Computed values

compound; space group; system; theory; V/N [A^3/atom]
SrRuIrSe6; P312; -; r²SCAN; 23.4
CoNiZn2; P4/mmm; -; optB88-vdW; 11.9
In4Ga3P3As4; R3m; -; r²SCAN; 24.9
ordered Sn0.5Ge0.5; C2/m; 8 GPa; r²SCAN; 25.7
YCu4Zn2; I4/mmm; (001)-plane biaxial strain: +0.75%; SevenNet-0 (machine-learned potential); 15.2
ordered W0.5Mo0.5O3; R3m; -; HSE; 14.0
BaPd2Sn2; C2/m; +0.8% uniaxial strain along [100]; GGA-PBEsol; 24.5
MgPbS2; P63mc; -; SCAN+rVV10; 25.3
CuAgCdSiSe2Te2; P1; -; GGA-PBEsol; 25.9
TaIr2Cu; Immm; -; GGA-PBEsol; 14.3
BaSr5SSe3Te2; Cm; uniaxial strain ∥ [100]: -0.8%; r2SCAN+D4; 33.0
Y2C3N6; C2/m; -; PET-OMat-S (machine-learned potential); 13.0
chalcopyrite ZnSiAs2; -; 2 GPa; r2SCAN+rVV10; 20.7
1T-HfSe2; -; (0001)-plane biaxial strain: +0.75%; LDA; 23.4
YScGa2; Amm2; -; GGA-PBEsol; 21.3
ZnZr2N; R-3m; -; r²SCAN; 16.1
AgCuCdSnSe2S2; P1; -; LDA; 23.2
ordered Rb0.8K0.2H; R-3m; (0001)-plane biaxial strain: -2%; BEEF-vdW; 26.8
Ti2InZn; P4/mmm; -; MS1; 17.1
Au3Zn2Al; Cmmm; -; r2SCAN+D3(BJ)-ATM+SOC; 15.5
Ge2Si; P-3m1; (0001)-plane biaxial strain: +0.75%; r²SCAN; 22.1
HgInAt4; I-4; -; LDA; 42.8
CdGeSe2; P4/mmm; -; vdW-DF2; 26.1
InCdBiBr6; P312; -; rev-vdW-DF2; 36.0